amorphous InGaZnO4, In atom (bonded to 5 O; to 6 O without the defect; 2.27 Å from the defect) at an O vacancy (charge 0; the missing O was bonded to 3 In and 1 Ga; nearest metals In at 1.7 Å, In at 2.2 Å, Ga at 2.2 Å, In at 2.3 Å and Ga at 3.5 Å) | LAK on r2SCAN geometries (remark: such values missed their lab check, which had only other elements; a learned potential made the glass; it may ionize in a larger cell) | C_Q (e²qQ/h) of ¹¹⁵In: -150 MHz
amorphous oxide with a metal composition of In:Ga:Zn = 4:1:1, In atom (bonded to 6 O; 3.90 Å from the defect) at interstitial H (charge -1; as H on metal; nearest metals In at 1.7 Å, In at 2.1 Å, In at 3.1 Å, Ga at 3.2 Å and Ga at 3.4 Å) | DFT-r2SCAN (remark: such values missed their lab check, which had only other elements; a learned potential made the glass; usually not the lowest form at this charge; the sign means little, as η is near 1) | C_Q (e²qQ/h) of ¹¹⁵In: 189 MHz | asymmetry parameter η of the electric field gradient tensor: 0.99
amorphous In-Ga-Zn oxide (In:Ga:Zn = 10:1:1), In atom (bonded to 6 O; to 5 O without the defect; 3.45 Å from the defect) at an O vacancy (charge +2; the missing O was bonded to 3 In; nearest metals In at 2.1 Å, In at 2.3 Å, In at 2.5 Å, In at 2.9 Å and In at 3.4 Å) | HSE06 on r2SCAN geometries (remark: such values missed their lab check, which had only other elements; a learned potential made the glass) | C_Q (e²qQ/h) of ¹¹⁵In: -349 MHz